DFT results

## RuF adsorbed on NH-precovered Ru(0001) with 9.8 NH per nm², 1.02 nm² cell
rev-vdW-DF2 results
remark: this method missed its lab check on clean surfaces
reaction energy of formation from solid ruthenium, gaseous HF and gaseous H2: 1.19 eV
change in E_ads with respect to the pristine surface (positive = less strongly bound): 0.94 eV